{"compound": "LuIrAl", "space_group": "P-62m", "system": "-2.4% biaxial strain parallel to (0001)", "method": "r2SCAN meta-GGA", "electronic density of states near the Fermi level (within about 0.2 eV) [states/eV per atom]": 0.712, "strain energy [meV atom⁻¹]": 4.676, "mean in-plane stress σ_∥ (positive = tensile) [GPa]": -1.988}